First-principles data

According to r2SCAN, Cr5B3 (I4/mcm) (+1.12% shear strain between [001] and [100]) has a density of electronic states g(E) within roughly 0.4 eV on either side of the Fermi level of 0.748 states/eV per atom, an E_strain of 0.810 meV/atom and a shear component of the stress tensor of 2.553 GPa.